{"formula": "Sc2InS4", "sg": "I41/amd", "case": "neutral In vacancy, 28-atom cell", "xc": "r²SCAN", "DOS near EF (about ±0.4 eV) [states/eV per atom]": 0.183}